Ca₂Sn₂SiGeO₁₀ (No. 5) / GGA-PBEsol / energy relative to the composition-weighted average of CaSnSiO₅ and CaSnGeO₅ in their C2/c forms: 2.145 meV/atom